{"compound": "bare NiAl(110)", "system": "surface Ni atom (bonded to H, 6 Al and 4 Ni; 0.1 Å below the adsorbate-free surface's top heavy atom; one of 2 alike) beside reacted H2Se (split into Se (on Al and Ni) and 2 × H (on Ni)), coverage 1.08 per nm²", "method": "r2SCAN+rVV10", "remark": "other products may be lower", "length of the Ni–H bond [Å]": 1.66, "shortest Ni–Al bond length [Å]": 2.40, "largest bond length d(Ni–Al) [Å]": 2.53, "d_min(Ni–Ni) [Å]": 2.60, "longest Ni-Ni bond distance [Å]": 2.84}